Computed values

formula  symmetry  case  theory  remark  magnetic moment [Bohr magnetons per atom]  experiment
KPuCO5  P63/mmc  -  HISS  -  0.38  -
CuCr2S4  Fd-3m  initial symmetry I41/amd  HSEsol  -  0.73  saturation moment per atom = 0.714 μB (spinel, approximate value)
Rh3Pt2Ni  P3m1  -  OFR2  not the ground state  0.39  -
Y2GdScS6  C2/m  -  HSE06  -  0.70  -